formula	symmetry	case	method	remark	result
amorphous InGaZnO4 (cooled at 270 K/ps)	-	Ga atom (bonded to 4 O; 3.61 Å from the defect) at an O vacancy holding two H (charge +2; as one H on metal and a hydroxyl; the missing O was bonded to 2 In and 2 Ga; nearest metals Ga at 1.8 Å, In at 2.0 Å, Ga at 2.4 Å, In at 2.6 Å and In at 3.7 Å)	HSE06 on r²SCAN geometries	such values missed their lab check; a learned potential made the glass	quadrupole coupling C_Q of ⁷¹Ga 18.9 MHz
polar orthorhombic (Pca21) Hf0.5Zr0.5O2 with Y on 6.25% of the cation sites and compensating vacancies on 1.56% of the O sites	-	(001) film at +2% biaxial strain, one quasi-random Hf15Zr15Y2O63 cell	HSE06 on r²SCAN+rVV10 geometries	not checked against measurements	computed band gap (counting any defect levels) 4.9 eV
amorphous SiO<sub>2</sub> surface model (OH coverage = 4.1 nm⁻²)	-	band of the rock of CH3 bonded to N (mixed with the rock of CH3 bonded to C; the lower in wavenumber of 2 such; 4 modes per cell) at the reacting site after the step O-H* + O-Hf(NEtMe)3* → (O)2Hf(NEtMe)2* + HNEtMe (earlier: Hf(NEtMe)4 binds at O-H and loses NEtMe as HNEtMe), 1.5 nm² cell	rev-vdW-DF2	such values missed their lab check in r2SCAN+rVV10; one small patch, and a learned potential made the glass; the product may have lower forms	harmonic wavenumber (intensity-weighted mean) 1079 cm-1
aqueous [Bi(H2O)8]³⁺	-	square antiprismatic, singlet	B3LYP-D4/C-PCM with no outer waters	-	O-H bond length of the most positive H 0.972 Å; zero-point energy 506.8 kJ/mol; harmonic wavenumber of the symmetric stretch of the bonds to Bi 307 cm-1; coordination number of Bi 8
wurtzite GaN with 33.3% Y on the cation sublattice	-	(0001) film at -2% biaxial strain, one quasi-random Ga32Y16N48 cell, single domain	r²SCAN+rVV10	not checked against measurements	elastic constant C11 236 GPa; elastic constant C12 132 GPa; elastic constant C13 126 GPa; elastic constant C33 246 GPa; elastic constant C44 48 GPa
a Si vacancy near the interface of pseudomorphic Si0.5Ge0.5 on Si(001)	-	0.7 Å into the Si from interface 1, at a site bonded to 1 Ge + 3 Si	HSE	one site in one model	net spin moment (charge state 0) 0.00 μB; shortest distance across the vacancy, Si-Ge (charge state 0) 2.93 Å
amorphous Al<sub>2</sub>O<sub>3</sub> film surface with an areal OH density of 7.2/nm²	-	reaction O-H* + Hf(MeCp)2Me(OMe) → O-Hf(MeCp)2(OMe)* + CH4 (Hf(MeCp)2Me(OMe) = methoxo(methyl)bis(methylcyclopentadienyl)hafnium), 2.22 nm² cell	optB88-vdW//r²SCAN+rVV10	r2SCAN+rVV10 missed its lab check on barriers; includes a rearrangement of the surface; one patch of a glass that a learned potential made; the slab has a lower form	activation barrier (from the adsorbed state) 0.65 eV
pair of neutral Ar atoms in vacuum	-	lowest electronic state found	scalar-relativistic r²SCAN	-	energy of the next electron configuration found above the lowest (0.8 Å apart) 0.69 eV; energy of the next electron configuration found above the lowest (0.9 Å apart) 0.14 eV; energy of the next electron configuration found above the lowest (1 Å apart) 0.06 eV; energy of the next electron configuration found above the lowest (1.1 Å apart) 0.52 eV; energy of the next electron configuration found above the lowest (1.2 Å apart) 0.75 eV; energy of the next electron configuration found above the lowest (1.4 Å apart) 0.10 eV
NH<sub>3</sub>(ads) on TaSi<sub>2</sub>(10-12) with Si termination	-	-	detailed balance with unit sticking on RPBE//rev-vdW-DF2	the same calculation in rev-vdW-DF2 missed its lab check on binding energies	log10 of the desorption rate constant in s⁻¹ (200 °C) 12.3; log10 of the desorption rate constant in s⁻¹ (300 °C) 12.9; log10 of the desorption rate constant in s⁻¹ (400 °C) 13.3
hydroxylated m-HfO<sub>2</sub>(-111) with terminal and bridging OH coverages of 2.3 and 2.3 nm⁻²	-	surface Hf atom (bonded to 6 O, and to Cl of the adsorbate; 1.7 Å below the adsorbate-free surface's top heavy atom) beside reacted SiH3Cl (split into SiH3 (on Hf and O) and Cl (on Hf)), coverage 0.76 per nm²	r²SCAN ΔSCF on r²SCAN+rVV10 geometries	its lab check passed, but had no case like this; its calibration, in a metal, may not carry over; other products may be lower; less sure for a transition metal in a compound	core-level Hf 4f7/2 binding energy (from the vacuum level of the adsorbate-free surface, calibrated to one measured line) 21.43 eV
bare (0001) face of ruthenium	-	tetrakis(tert-butoxo)hafnium adsorbed on a full inhibitor layer of ethanol (bound by EtOH → C2H5O* + ½ H2; 5.7 per nm²), 1.57 nm² cell, gas at 10 Pa	transition-state theory on optB88-vdW//r²SCAN+rVV10	not checked against measurements; with estimated vibrations	log10 of the equilibrium fractional coverage by the intact molecule, ignoring reactions (250 °C) -6.9
oxygen vacancy (V_O) in amorphous indium gallium oxide with In:Ga = 1:2	-	180-atom sample no. 2	r²SCAN + transition-state theory	a learned potential made the glass; not checked against measurements; corrected for the glass's own relaxation	activation energy of the defect's diffusivity (charge +2, 100 to 400 °C) 1.40 eV; log10 of the diffusivity's Arrhenius prefactor in cm²/s (charge +2, 100 to 400 °C) -1.2
the gas-phase reaction CH3CH2SH + cyclo[OSiH2OSiH2OSiH2] → CH3CH2SSiH2OSiH2OSiH2OH	-	second reactant: a molecular model of a siloxane ring of three Si; surface modeled: silica	ωB97X-D3(BJ)	-	reaction entropy at 298 K and 1 bar -149.3 J/(mol K); zero-point contribution to the reaction enthalpy 7.9 kJ/mol
bare Co(0001)	-	reaction Ru(dmbd)(CO)3 → Ru(dmbd)(CO)2* + CO* (dissociative adsorption; dmbd = 2,3-dimethylbutadiene), 0.84 nm² cell	r²SCAN+rVV10	-	zero-point correction to the activation barrier (from the adsorbed state) -0.01 eV; zero-point correction to the transition-state energy (relative to the separated reactants) -0.05 eV; zero-point correction to the adsorption energy before reaction -0.04 eV; zero-point correction to the reaction energy (from the separated reactants to the product) -0.04 eV
LiNbO<sub>3</sub>	R3c, #161	LiNbO3-type structure, in shear on (11-20) along [1-100], other stresses relaxed	RPBE	not checked against measurements; the crystal gives way abruptly	engineering shear strain at the peak stress 14.4 %
free pair of neutral gallium and tellurium atoms	-	lowest electronic state found, spin-unrestricted	scalar-relativistic r²SCAN	-	net number of unpaired spins (0.3 Å apart) 1; net number of unpaired spins (0.35 Å apart) 1; net number of unpaired spins (0.45 Å apart) 3; net number of unpaired spins (0.5 Å apart) 3; net number of unpaired spins (0.6 Å apart) 1; net number of unpaired spins (0.7 Å apart) 1
an adlayer of CH3C on Al/Co-terminated CoAl(110)	-	0.91 nm² cell	RPBE//rev-vdW-DF2	not checked against measurements	mean formation energy per adsorbate (1.1 per nm², against CH4(g) and H2(g)) 1.81 eV; mean formation energy per adsorbate (2.2 per nm², against CH4(g) and H2(g)) 1.82 eV; mean formation energy per adsorbate (3.3 per nm², against CH4(g) and H2(g)) 1.83 eV; mean formation energy per adsorbate (4.4 per nm², against CH4(g) and H2(g)) 1.83 eV
amorphous mixed oxide of indium, gallium and zinc in the atomic proportions 1:2:1	-	O atom (bonded to 1 In, 2 Ga and 1 Zn; to 1 In, 1 Ga and 1 Zn without the defect; 2.39 Å from the defect) at interstitial H (charge -1; as H on metal; nearest metals Ga at 1.7 Å, Zn at 1.7 Å, Ga at 2.5 Å, Zn at 2.7 Å and Ga at 3.0 Å)	LAK on r²SCAN geometries	such values missed their lab check; a learned potential made the glass; usually not the lowest form at this charge; includes a lasting rearrangement of the glass	quadrupole coupling C_Q of ¹⁷O -2.50 MHz
4H-CSi	P6<sub>3</sub>mc, #186	nitrogen–nitrogen complex (N<sub>i</sub>–N<sub>C</sub>), 4H polytype, charge +1, spin 1/2, on the quasi-cubic site of C, about Cs symmetry, nucleus: Si with 1 N at 1.72 Å and 3 C at 1.84 to 1.90 Å, 2.51 Å from the atom with the most spin	PBEsol on HSE06 geometries	-	net spin on the atom (in its Voronoi cell) 0.024 electrons
homogeneous gas reaction in which Co(CO)<sub>3</sub> oxidatively adds SiH<sub>2</sub>Cl<sub>2</sub> to afford Co(SiH<sub>2</sub>Cl)Cl(CO)<sub>3</sub>	-	-	ωB97M-V//ωB97X-D3(BJ)	this method missed its lab check on transition metals' reaction enthalpies	reaction enthalpy at 298 K -37.7 kJ/mol; Gibbs energy of reaction at 100 °C and 1 bar 23.4 kJ/mol; Gibbs energy of reaction at 200 °C and 1 bar 40.3 kJ/mol; Gibbs energy of reaction at 300 °C and 1 bar 57.1 kJ/mol; Gibbs energy of reaction at 400 °C and 1 bar 73.8 kJ/mol
second transition state in the aqueous oxidation of the In-N bond of In(OH)2(H2O)-NH2 (a cluster model of InN) by H2O2	-	3 further explicit waters, etchant at 1 mol/L, multistep oxidation; at this point: In-O forms, N-O forms, In-N breaks and O-O breaks	ωB97M-V/SMD//B3LYP-D4	probably too high, as this functional overestimates saddles with a long O-O bond	intrinsic atomic orbital charge on the central In 1.58 e; intrinsic atomic orbital charge on the leaving N -0.71 e; In-O Wiberg bond order (forming bond) 0.23
cyclo[CH<sub>2</sub>CH<sub>2</sub>CH<sub>2</sub>CH<sub>2</sub>CH](ads) on Al<sub>3</sub>Ta(110), Al-terminated	-	-	rev-vdW-DF2	this method missed its lab check	formation energy (against CH4(g) and H2(g)) 3.55 eV
Al<sub>3</sub>Hf<sub>2</sub>	Fdd2, #43	r2SCAN structure, axes c < a < b	LAK + Boltzmann transport with a constant mean free path	the same calculation in r2SCAN missed its lab check	apparent carrier density from the size of the mean Hall coefficient at 295 K 1.51 ×10²² cm⁻³; Hall mobility at 295 K per nm of mean free path 2.24 cm²/(V s)
Ruddlesden-Popper Sr<sub>3</sub>Ti<sub>2</sub>O<sub>7</sub> with Sr-site Ca substitution (x = 4/2 per formula unit)	-	lowest arrangement found, stress-free, space group Cmc21	GGA-PBEsol	not checked against measurements	lowest zone-center optical phonon (24-atom cell, no LO-TO splitting) 71 cm-1; highest zone-center optical phonon (24-atom cell, no LO-TO splitting) 802 cm-1